- Ir3InTe2S3 in P212121: r²SCAN+rVV10 net magnetic moment μ 0.00 μ_B/atom
- W-Ni-Pd compound WNiPd in Pmmn, (0 0 1) facet, non-spin-polarized: r²SCAN electron work function 4.79 eV
- LaC3O in P-3m1: r²SCAN+rVV10 average volume per atom 12.6 Å^3/atom
- AlHfF7 in P21/c: r²SCAN rigidity modulus 75 GPa, elastic modulus (E) 183 GPa
- sodium magnesium hafnium telluride Na2MgHfTe4 in P2/m, (1 1 1) facet: r²SCAN+rVV10 surface energy σ 0.35 J/m^2
- zirconium iron phosphide ZrFeP in P-62m, non-spin-polarized: r²SCAN average volume per atom 13.9 Å^3/atom
- bixbyite Y2O3: r²SCAN net magnetic moment μ 0.00 μ_B/atom
- Sc3Mg12Si in P21/m: r²SCAN density ρ 2.08 g/cm³, energy above the convex hull of competing phases 52 meV per atom, cohesive energy of the solid 2.42 eV per atom, electronic density of states at the Fermi level N(EF) 0.54 per eV per atom
- Mg7Ag2GeTe10 in P2: r²SCAN+rVV10 density ρ 4.40 g/cm³, cohesive energy of the solid 3.09 eV per atom
- iron gallium telluride Fe2GaTe in P-62m: r²SCAN average volume per atom 20.6 Å^3/atom
- Cs2GeCl4 in C2/m, (0 1 0) facet: r²SCAN+rVV10 surface energy σ 0.23 J/m^2
- titanium iron germanide TiFeGe2 in Pbam, (0 0 1) facet: r²SCAN surface energy σ 1.27 J/m^2